Compound	Space group	Case	Functional	Remark	Result
YThCo10	Cmmm	-	DFT-r2SCAN	-	incompressibility 146 GPa
orthorhombic Mn5 O8	Pmn2_1, #31	-	r2SCAN+U	-	G 57 GPa; Young's modulus 152 GPa
hexagonal ordered In0.5Al0.5Te	P6_3mc, #186	-	the study of doping limits (r2SCAN+rVV10, against HSE06's band edges)	-	p-type Fermi level limit above E_v -0.52 eV; depth of the n-type pinning level below the bottom of the conduction band 0.07 eV
orthorhombic Cu1 K1 Se3 Zr1	Cmcm, #63	(010) facet	DFT-r2SCAN	may be polar	surface energy 0.67 J m⁻²
Zr4Ni5Sn4	P-43m	(221) surface	DFT-r2SCAN	-	surface energy 1.89 J m⁻²
orthorhombic As1 Cu3 Mo1 Se3	Pma2, #28	-	DFT-r2SCAN	-	ΔE_f -0.33 eV per atom
tetragonal C1 P1 Si1 Th1 V2	P4/mmm, #123	(001) facet	DFT-r2SCAN	-	surface energy 1.29 J m⁻²
monoclinic As2 Se3	P2_1/c, #14	-	HSE06+D3	-	magnetic moment per atom 0.00 μB per atom
LiNi2Si4	R-3m	-	DFT-r2SCAN	-	calculated band-gap energy 0.00 eV
cubic Be3 O13 Si3 Zn4	P-43n, #218	-	DFT-r2SCAN	-	calculated minimum direct band gap 3.83 eV
orthorhombic Ca1 O4 Sn2	Imma, #74	-	DFT-r2SCAN	-	calculated band-gap energy 1.84 eV
orthorhombic Al1 Ge1 O6 Ta1	Pbcn, #60	-	DFT-r2SCAN	-	V/N 9.8 A^3/atom